DFT results

We ran r2SCAN+SOC on CdBaSr₂ in P4mm and found that its formation energy is -0.18 eV/atom.
We ran BLYP on CoNi7 in Fm-3m (remark: doubtful: it includes the strain energy of another functional's geometry) and found that its formation energy is 0.05 eV/atom.
When VZr₂Ti in F4̄3m is calculated with r2SCAN (remark: doubtful), the formation energy is 0.10 eV/atom.
When ordered In₀.₂₅Ga₀.₅Al₀.₂₅P in R3m is calculated with PBEsol, the formation energy is -0.37 eV/atom.
We ran r2SCAN+D4 on ordered AlTe₀.₅Se₀.₅At in P1̄ (remark: doubtful: it includes the strain energy of another functional's geometry) and found that its formation energy is -0.78 eV/atom.
We ran PBEsol on Cs4SeTe in P4/mmm and found that its formation energy is -1.06 eV/atom.
When HgBeGe₂P₄ in I4̄ is calculated with MS0, the formation energy is -0.15 eV/atom.
We ran LDA on ScInCu₂O₄ in C2/m and found that its formation energy is -1.94 eV/atom.
When ScLi₃As₂ in P3̄m1 is calculated with PBEsol, the formation energy is -0.93 eV/atom.
We ran HSE06 on SrCu2GeS2Se2 in C2 and found that its formation energy is -0.87 eV/atom.
When Cd₃BeSe₄ in I4̄2m is calculated with PBEsol+D3(BJ), the formation energy is -0.53 eV/atom.
When BiSb₃Se₄Te₂ in Cm is calculated with rVV10, the formation energy is -0.24 eV/atom.
We ran PET-OMAD-S (machine-learned potential) on ZrPdSi in P-6m2 and found that its formation energy is -0.94 eV/atom.
We ran r2SCAN on InGaAl2SbAs3 in Cm and found that its formation energy is -0.43 eV/atom.
When CdHg2Se2Te in Imm2 is calculated with PET-OMat-S (machine-learned potential), the formation energy is -0.30 eV/atom.
When ZnBeSe₂ in R3̄m is calculated with PBEsol, the formation energy is -0.35 eV/atom.